Calculated properties

Ta3AlC2 in P63/mmc; r²SCAN (remark: doubtful: it includes the strain energy of another functional's geometry); E_form -0.7 eV atom⁻¹